clean α-Al2O3(0001), Cl atom (bonded to Al of the surface; one of 2 alike) of reacted SiCl2 (split into Si (on O) and 2 × Cl (on Al)), at a coverage of 0.73/nm² by PBEsol ΔSCF on r2SCAN+rVV10 geometries (remark: its lab check passed, but had no case like this; other products may be lower) -> core-level Cl 2p3/2 binding energy (from the vacuum level of the adsorbate-free surface, calibrated to one measured line) 203.04 eV
MoOCl4* → MoOCl3* + Cl* on Mo(321) already carrying 5.4 × 10¹⁴ Al adatoms/cm², 1.11 nm² of surface per periodic cell by harmonic transition-state theory on optB88-vdW//rev-vdW-DF2 (remark: the same calculation in rev-vdW-DF2 missed its lab check on clean surfaces' barriers; may be too fast, as any rise to the separated fragments isn't counted) -> log10 of the reaction probability per collision from the gas (300 °C) 0.0
Ge(111), each top Ge atom capped by one H, after adsorption of 0.8 HCl nm⁻², removal of one surface atom as GeCl(g), simulation cell with a 1.25 nm² cross-section parallel to the surface by rev-vdW-DF2//r2SCAN+rVV10 (remark: not checked against measurements; a rebuilt layer, which a real surface needn't reach; an upper bound) -> removal energy (at the easiest site found, with any ligands taken from the surface) 4.20 eV
a-InZnO (In:Zn = 5:1), H atom (of a hydroxyl; nearest O at 0.968 and 2.11 Å; its O has In at 2.13 Å (which has 6 O), In at 2.29 Å (5 O), In at 2.36 Å (6 O)) at interstitial H (charge +1; as a hydroxyl; nearest metals In at 2.5 Å, In at 2.6 Å, In at 2.7 Å, In at 2.8 Å and In at 3.2 Å) by HSE06 on r2SCAN geometries (remark: such values missed their lab check, which had only other elements; a learned potential made the glass) -> quadrupole coupling C_Q of ²H 0.294 MHz, field-gradient asymmetry η 0.04